Simulation summary

| Formula | Symmetry | Case | Theory | Remark | Result |
|---|---|---|---|---|---|
| Cs2CdS2 | Ibam | - | GGA-PBEsol | - | lowest optical phonon frequency at Γ (imaginary shown as negative) 41.39 cm⁻¹; average high-frequency dielectric constant 4.207; direction-averaged n(0) 2.051 |
| PdAuSn | I4mm | on the lattice of AgAuSn | HSE | doubtful | avg. Fermi velocity v_F 9.723 10⁵ m/s |
| CdZn4S2Te3 | R3m | +0.8% biaxial strain in the (10-10) plane | r²SCAN | without LO-TO splitting | highest optical phonon frequency at Γ 317 cm⁻¹ |
| K3RbAg2Bi2 | Pm | - | HSE | - | lowest optical phonon frequency at Γ (imaginary shown as negative) 43.29 cm⁻¹ |
| HfRuNiSi2 | I-4m2 | - | PET-OMat-S (machine-learned potential) | - | G_H 80.74 GPa; Young's modulus E in the Hill approximation 211.7 GPa; C11 259.5 GPa; C12 154.4 GPa; C13 132.7 GPa; C33 322.1 GPa |
| Hf4NbWAl6 | C2/m | - | MS-PBEl | - | enthalpy of formation -0.28 eV atom⁻¹ |
| Ti2TaNb3 | Cmmm | - | PET-OMAD-S (machine-learned potential) | without LO-TO splitting | highest optical phonon frequency at Γ 218 cm⁻¹ |
| BeCu2I4 | I-42m | - | MACE-MPA-0 (machine-learned potential) | - | G_H 11.82 GPa; Young's modulus E in the Hill approximation 30.10 GPa; C11 30.39 GPa; C12 14.09 GPa; C13 18.96 GPa; C33 36.97 GPa |